crystal; system; method; remark; zero-point correction to the transition-state energy (relative to the free gas and the empty glass) [eV]; zero-point correction to the reaction energy (from the free gas and the empty glass) [eV]
OSG network (SiCOH) of composition Si32C16O48H32 whose bridging units are 25% CH2; reaction Si-O + HBr → Si-Br + H-O of one molecule with one Si-O bond, single typical site: bond length 1.6 Å, Si under attack with 4 O neighbors, departing O with 2 Si neighbors and a bond angle of 158°; r2SCAN+rVV10; "the glass is a bond-switching model; the attacked bond doesn't fully break"; 0.13; 0.14
amorphous SiBCN (hydrogen content 8 at.%, cell composition Si28B24N54C8H10); reaction B-C + NH3 → B-NH2 + H-C of one molecule with one B-C bond, attack on B (linked to 2 N, 1 C) with C leaving (linked to 3 B, 1 Si, at 104°/113°/133° to the breaking bond), for one representative linkage of 1.62 Å; r2SCAN+rVV10; "the glass is a bond-switching model; this glass's gap and easiest reactions may be those of defects"; 0.00; 0.12